compound & symmetry & case & method & remark & density of states within about 0.4 eV of the Fermi level [states/eV per atom] \\
\hline
Sn4SSe7 & Pm & lattice fixed to that of Mo4SSe7 & r²SCAN & - & 0.456 \\
cobalt chromite & Fd-3m & - & LDA & doubtful: a missing or small moment may come from starting with too little spin, or none & 1.124 \\